DFT results

[DFT-r2SCAN] HgSnS3 in C2221, neutral Hg vacancy: change of the net moment by a vacancy = 0.00 μB
[the study of a defect (r2SCAN, against HSE06's band edges)] lanthanum gallium garnet (La3Ga5O12) in #230, Pd substituting for Ga (Pd_Ga): defect's formation energy in mid-gap, under the growth that favours it = 0.93 eV, defect's formation energy in mid-gap on its cheapest site, under the growth that favours it = 0.93 eV
[r2SCAN+rVV10] Ca3Te2Se in P-3m1: formation energy = -2.04 eV per atom
[DFT-r2SCAN] Sc2Co2Al(011) surface in #71: work function = 3.38 eV